Task: estimate the r²SCAN result for Mg2AgAu5 in I4/mmm.
Answer: interband ε_2 at 3 eV 6.7 and interband ε_2 at 5 eV 4.0

Task: estimate the r²SCAN result for tetragonal LaNiBC in P4/nmm.
Answer: interband ε_2 at 0.5 eV 19, interband ε_2 at 0.75 eV 26, interband ε_2 at 1 eV 23, interband ε_2 at 1.25 eV 20, interband ε_2 at 1.5 eV 16 and interband ε_2 at 2 eV 16

Q: What does r²SCAN give for Mg2GaAs in R-3m?
A: The interband ε_2 at 3 eV is 16 and the interband ε_2 at 5 eV is 10.

Q: What does r²SCAN give for orthorhombic Y3Ag3Ga8 in Immm?
A: The interband ε_2 at 3 eV is 21 and the interband ε_2 at 5 eV is 6.4.

Task: estimate the r²SCAN result for Pd4Au3Bi2 in C2/m.
Answer: interband ε_2 at 3 eV 13 and interband ε_2 at 5 eV 7.2

Task: estimate the r²SCAN result for tetragonal K4PdO4 in I4/m.
Answer: interband ε_2 at 0.5 eV 0.97, interband ε_2 at 0.75 eV 0.11, interband ε_2 at 1 eV 6.3, interband ε_2 at 1.25 eV 7.6, interband ε_2 at 1.5 eV 2.4 and interband ε_2 at 2 eV 6.0

Q: What does r²SCAN give for tetragonal RhPtCu6 in P4/mmm?
A: The interband ε_2 at 0.5 eV is 64, the interband ε_2 at 0.75 eV is 33, the interband ε_2 at 1 eV is 31, the interband ε_2 at 1.25 eV is 28, the interband ε_2 at 1.5 eV is 26 and the interband ε_2 at 2 eV is 18.

Q: What does r²SCAN give for hexagonal Nb4SnB2P in P-6m2?
A: The interband ε_2 at 0.5 eV is 33, the interband ε_2 at 0.75 eV is 27, the interband ε_2 at 1 eV is 20, the interband ε_2 at 1.25 eV is 25, the interband ε_2 at 1.5 eV is 22 and the interband ε_2 at 2 eV is 24.

Q: What does r²SCAN give for orthorhombic CaPt2Au10 in Fmmm?
A: The interband ε_2 at 3 eV is 11 and the interband ε_2 at 5 eV is 5.5.

Q: What does r²SCAN give for tetragonal BaZn2GeSi in I4mm?
A: The interband ε_2 at 0.5 eV is 14, the interband ε_2 at 0.75 eV is 12, the interband ε_2 at 1 eV is 11, the interband ε_2 at 1.25 eV is 15, the interband ε_2 at 1.5 eV is 21 and the interband ε_2 at 2 eV is 22.

Q: What does r²SCAN give for rhombohedral Sc2Zn15In2 in R-3m?
A: The interband ε_2 at 3 eV is 24 and the interband ε_2 at 5 eV is 4.0.

Task: estimate the r²SCAN result for tetragonal ScHf2Pd3 in P4/mmm.
Answer: interband ε_2 at 3 eV 3.9 and interband ε_2 at 5 eV 13

Q: What does r²SCAN give for Sc2NiSn6 in Cmmm?
A: The interband ε_2 at 0.5 eV is 76, the interband ε_2 at 0.75 eV is 52, the interband ε_2 at 1 eV is 34, the interband ε_2 at 1.25 eV is 37, the interband ε_2 at 1.5 eV is 36 and the interband ε_2 at 2 eV is 25.

Q: What does r²SCAN give for orthorhombic Zr2TiAg2 in Cmmm?
A: The interband ε_2 at 0.5 eV is 58, the interband ε_2 at 0.75 eV is 38, the interband ε_2 at 1 eV is 37, the interband ε_2 at 1.25 eV is 41, the interband ε_2 at 1.5 eV is 39 and the interband ε_2 at 2 eV is 32.

Task: estimate the r²SCAN result for La2Cu4ZnAl3 in P-4m2.
Answer: interband ε_2 at 3 eV 8.5 and interband ε_2 at 5 eV 8.3

Q: What does r²SCAN give for tetragonal Zr2TiGa in P4/mmm?
A: The interband ε_2 at 0.5 eV is 52, the interband ε_2 at 0.75 eV is 52, the interband ε_2 at 1 eV is 44, the interband ε_2 at 1.25 eV is 29, the interband ε_2 at 1.5 eV is 25 and the interband ε_2 at 2 eV is 28.

Q: What does r²SCAN give for orthorhombic LaPt5Ge2 in Immm?
A: The interband ε_2 at 3 eV is 13 and the interband ε_2 at 5 eV is 7.7.

Q: What does r²SCAN give for tetragonal ScZr2Ir3 in P4/mmm?
A: The interband ε_2 at 3 eV is 13 and the interband ε_2 at 5 eV is 13.

Task: estimate the r²SCAN result for tetragonal RhIrPt2 in I-4m2.
Answer: interband ε_2 at 0.5 eV 238, interband ε_2 at 0.75 eV 151, interband ε_2 at 1 eV 73, interband ε_2 at 1.25 eV 50, interband ε_2 at 1.5 eV 41 and interband ε_2 at 2 eV 29

Task: estimate the r²SCAN result for cubic La2ZnSn in Fm-3m.
Answer: interband ε_2 at 3 eV 11 and interband ε_2 at 5 eV 7.8

Q: What does r²SCAN give for Ti6VRh5 in Cmmm?
A: The interband ε_2 at 3 eV is 16 and the interband ε_2 at 5 eV is 12.

Q: What does r²SCAN give for hexagonal SrAuAl in P-6m2?
A: The interband ε_2 at 0.5 eV is 39, the interband ε_2 at 0.75 eV is 32, the interband ε_2 at 1 eV is 13, the interband ε_2 at 1.25 eV is 18, the interband ε_2 at 1.5 eV is 15 and the interband ε_2 at 2 eV is 8.2.

Task: estimate the r²SCAN result for cubic HfNi7 in Fm-3m.
Answer: interband ε_2 at 0.5 eV 77, interband ε_2 at 0.75 eV 58, interband ε_2 at 1 eV 61, interband ε_2 at 1.25 eV 48, interband ε_2 at 1.5 eV 31 and interband ε_2 at 2 eV 20

Q: What does r2SCAN+rVV10 give for rhombohedral BaZr4Se8 in R-3m?
A: The interband ε_2 at 3 eV is 3.4 and the interband ε_2 at 5 eV is 8.7.

Task: estimate the r²SCAN result for Y3GeS2 in P-3m1.
Answer: interband ε_2 at 3 eV 6.9 and interband ε_2 at 5 eV 5.8

Q: What does r²SCAN give for orthorhombic Y2FeRh2Ir2B4 in Fmmm?
A: The interband ε_2 at 0.5 eV is 17, the interband ε_2 at 0.75 eV is 16, the interband ε_2 at 1 eV is 32, the interband ε_2 at 1.25 eV is 30, the interband ε_2 at 1.5 eV is 27 and the interband ε_2 at 2 eV is 23.

Task: estimate the r²SCAN result for hexagonal Nb4InC2S in P-6m2.
Answer: interband ε_2 at 0.5 eV 65, interband ε_2 at 0.75 eV 67, interband ε_2 at 1 eV 42, interband ε_2 at 1.25 eV 30, interband ε_2 at 1.5 eV 23 and interband ε_2 at 2 eV 16

Q: What does r²SCAN give for tetragonal Ta2NiIr in P4/mmm?
A: The interband ε_2 at 3 eV is 17 and the interband ε_2 at 5 eV is 12.

Task: estimate the r²SCAN result for hexagonal Mg14ZnSi in P-6m2.
Answer: interband ε_2 at 0.5 eV 164, interband ε_2 at 0.75 eV 112, interband ε_2 at 1 eV 74, interband ε_2 at 1.25 eV 58, interband ε_2 at 1.5 eV 37 and interband ε_2 at 2 eV 16

Q: What does r2SCAN+rVV10 give for tetragonal Ga2SnBi2 in P4/mbm?
A: The interband ε_2 at 0.5 eV is 132, the interband ε_2 at 0.75 eV is 97, the interband ε_2 at 1 eV is 89, the interband ε_2 at 1.25 eV is 71, the interband ε_2 at 1.5 eV is 46 and the interband ε_2 at 2 eV is 28.

Task: estimate the r²SCAN result for orthorhombic Sr2Au3In in Fmmm.
Answer: interband ε_2 at 0.5 eV 53, interband ε_2 at 0.75 eV 28, interband ε_2 at 1 eV 16, interband ε_2 at 1.25 eV 12, interband ε_2 at 1.5 eV 15 and interband ε_2 at 2 eV 11

Q: What does r2SCAN+rVV10 give for Ba2AuBi5 in I4mm?
A: The interband ε_2 at 0.5 eV is 90, the interband ε_2 at 0.75 eV is 61, the interband ε_2 at 1 eV is 43, the interband ε_2 at 1.25 eV is 27, the interband ε_2 at 1.5 eV is 20 and the interband ε_2 at 2 eV is 13.